Computed values

| Compound | Space group | Case | Theory | Remark | Result |
|---|---|---|---|---|---|
| tetragonal V5Ru | P4/mmm | - | SevenNet-0 (machine-learned potential) | - | lowest optical-branch frequency at the BZ center (negative for an imaginary mode) 71.38 cm-1 |
| AuHSe | P-1 | - | rev-vdW-DF2 | - | lowest optical-branch frequency at the BZ center (negative for an imaginary mode) 82.27 cm-1 |
| tetragonal Hf4AuIn3 | I4/mmm | - | PET-OMat-S (machine-learned potential) | - | lowest optical-branch frequency at the BZ center (negative for an imaginary mode) 61.80 cm-1 |
| B2 CuZr | - | +3% [111] uniaxial strain | MEAM (force field) | - | lowest optical-branch frequency at the BZ center (negative for an imaginary mode) 160.5 cm-1 |
| cubic NpAl3 | Pm-3m | - | HSE | not the ground state; doubtful | lowest optical-branch frequency at the BZ center (negative for an imaginary mode) 177.9 cm-1 |
| Mg2TaS3 | P-3m1 | - | LDA | - | lowest optical-branch frequency at the BZ center (negative for an imaginary mode) 115.1 cm-1 |
| cubic Y2Si2O7 | Fd-3m | - | GGA-PBEsol | - | lowest optical-branch frequency at the BZ center (negative for an imaginary mode) 74.87 cm-1 |
| rhombohedral SrReF6 | R-3 | - | SevenNet-l3i5 (machine-learned potential) | - | lowest optical-branch frequency at the BZ center (negative for an imaginary mode) 40.63 cm-1 |
| rhombohedral RbCuF6 | R-3m | - | PET-MAD-S 1.6 (machine-learned potential) | - | lowest optical-branch frequency at the BZ center (negative for an imaginary mode) -74.16 cm-1 |
| rhombohedral Al6SbAs5 | R3 | - | GGA-PBEsol | - | lowest optical-branch frequency at the BZ center (negative for an imaginary mode) 61.34 cm-1; mean high-frequency relative permittivity 10.06; n∞ (orientational average) 3.172 |
| alpha-Mg2V2O7 | P21/c | - | r²SCAN | - | lowest optical-branch frequency at the BZ center (negative for an imaginary mode) 118.3 cm-1 |
| orthorhombic K2LiBi | Cmcm | - | PET-MAD-S 1.6 (machine-learned potential) | - | lowest optical-branch frequency at the BZ center (negative for an imaginary mode) 44.48 cm-1 |
| C2N4O4S3 | C2/c | at 3 GPa | r2SCAN+D3(BJ) | - | lowest optical-branch frequency at the BZ center (negative for an imaginary mode) 60.48 cm-1 |
| monoclinic InAlTeSe2 | Cm | - | PET-OMat-S+D3(BJ) (machine-learned potential) | - | lowest optical-branch frequency at the BZ center (negative for an imaginary mode) 27.64 cm-1 |
| cubic LiTiIrSn | F-43m | - | BLYP | - | lowest optical-branch frequency at the BZ center (negative for an imaginary mode) 146.4 cm-1 |
| trigonal InGa3As3Sb | P3m1 | - | r²SCAN | - | lowest optical-branch frequency at the BZ center (negative for an imaginary mode) 41.65 cm-1 |
| orthorhombic BaCaMg4As4 | Cmmm | - | PET-OMAD-S (machine-learned potential) | - | lowest optical-branch frequency at the BZ center (negative for an imaginary mode) 40.30 cm-1 |
| rhombohedral CaGaSbS | R3m | - | PET-OMat-S (machine-learned potential) | - | lowest optical-branch frequency at the BZ center (negative for an imaginary mode) 50.00 cm-1 |
| monoclinic Au2SiSe3 | Cc | - | PET-OMat-S+D3(BJ) (machine-learned potential) | - | lowest optical-branch frequency at the BZ center (negative for an imaginary mode) 30.74 cm-1 |
| rhombohedral Ti2Nb5 | R-3m | - | MACE-MPA-0 (machine-learned potential) | - | lowest optical-branch frequency at the BZ center (negative for an imaginary mode) 86.94 cm-1 |
| rhombohedral Li6UO6 | R-3m | +3% [1-100] uniaxial strain | r²SCAN | doubtful: two programs disagree under PBEsol | lowest optical-branch frequency at the BZ center (negative for an imaginary mode) 56.34 cm-1 |
| monoclinic Ba3Sr3Pb2SiGe3 | C2 | - | GGA-PBEsol | - | lowest optical-branch frequency at the BZ center (negative for an imaginary mode) 45.82 cm-1 |
| trigonal ZrTi5C4 | P3m1 | - | GFN1-xTB (tight binding) | - | lowest optical-branch frequency at the BZ center (negative for an imaginary mode) -66.14 cm-1 |
| tetragonal CaCuFeP2 | I-4m2 | - | GGA-PBEsol | not the ground state | lowest optical-branch frequency at the BZ center (negative for an imaginary mode) 165.1 cm-1 |